DFT results

- SiC (carborundum) in #58: DD-RSH-CAM computed band gap 3.52 eV [experiment: SiC (α, P63mc): band gap 3.0 eV (300 K)]
- CaCdS2 in P3m1: DFT (r2SCAN) computed band gap 2.11 eV
- ordered LiGa1.5Al0.5AsTe2 in #115: DD-r2SCANH with spin-orbit coupling computed band gap 1.72 eV
- Au3InO6 in C2/m: hybrid DFT (HSE06) computed band gap 2.19 eV
- LiMgCuSn in #216: DFT (r2SCAN) computed band gap 0.00 eV
- Dy2CdTe4 in Fd-3m: r2SCAN+rVV10 (remark: 4f levels left out) computed band gap 0.28 eV
- ternary skutterudite Ge3Ir2Se3: hybrid DFT (HSE06) computed band gap 1.40 eV
- half-Heusler LiAlGe: hybrid DFT (HSE06) computed band gap 0.41 eV